Calculated properties

Compound	Symmetry	System	Functional	Result
antiperovskite Sc₃BIn	-	-	BLYP	lowest optical phonon at the zone centre (negative if imaginary) 108.7 cm⁻¹
Li1 Pt2 Zr1	Fm-3m	external pressure of 4 GPa	PBEsol	lowest optical phonon at the zone centre (negative if imaginary) 101.3 cm⁻¹
ordered Ge₀.₇₅Si₀.₂₅O₂	P2	+3% axial strain in the [100] direction	PBE	lowest optical phonon at the zone centre (negative if imaginary) 183.7 cm⁻¹; mean electronic relative permittivity 4.425; long-wavelength refractive index (mean over directions) 2.104
ZrSiO4	F-43m	-1% biaxial strain in the (110) plane	SevenNet-0 (machine-learned potential)	lowest optical phonon at the zone centre (negative if imaginary) -25.22 cm⁻¹
WSTe	-	sheet, -0.5% biaxial strain in its plane	PET-MAD-S 1.6+D3(BJ) (machine-learned potential)	lowest optical phonon at the zone centre (negative if imaginary) 151.1 cm⁻¹
trigonal Te	-	external pressure of 1 GPa	LDA	lowest optical phonon at the zone centre (negative if imaginary) 79.51 cm⁻¹
ordered Cd₀.₅Zn₀.₅Se	P3m1	-	PBEsol	lowest optical phonon at the zone centre (negative if imaginary) 40.26 cm⁻¹
Se1 Zr1	P6₃/mmc	same cell size and shape as ZrTe	PBEsol	lowest optical phonon at the zone centre (negative if imaginary) 115.5 cm⁻¹
CdMgSSe	P3m1	-0.75% biaxial strain in the (0001) plane	PBE	lowest optical phonon at the zone centre (negative if imaginary) 49.83 cm⁻¹; mean electronic relative permittivity 5.284; long-wavelength refractive index (mean over directions) 2.299
Al1 La2 O6 V1	P4/mmm	-	MACE-MPA-0 (machine-learned potential)	lowest optical phonon at the zone centre (negative if imaginary) 38.93 cm⁻¹
Bi2 Te3	R-3m	(0001) plane strained biaxially by -0.8%	PBE+D3(BJ)	lowest optical phonon at the zone centre (negative if imaginary) 42.13 cm⁻¹
Zn3SSeTe	P3m1	-	SevenNet-0 (machine-learned potential)	lowest optical phonon at the zone centre (negative if imaginary) 41.64 cm⁻¹
hexagonal-diamond Ge	P6₃/mmc	+3.6% biaxial (10-10) strain at constant perpendicular cell length	r2SCAN	lowest optical phonon at the zone centre (negative if imaginary) 62.86 cm⁻¹
Ge2 Si3 Sn1	P3m1	+1% biaxial (0001) strain at constant perpendicular cell length	PBEsol	lowest optical phonon at the zone centre (negative if imaginary) 54.26 cm⁻¹
Ga3 Lu1	Pm-3m	+4.5% axial strain in the [111] direction	PBE	lowest optical phonon at the zone centre (negative if imaginary) 80.56 cm⁻¹
ordered GaP₀.₇₅As₀.₂₅	Amm2	-	SevenNet-l3i5 (machine-learned potential)	lowest optical phonon at the zone centre (negative if imaginary) 71.73 cm⁻¹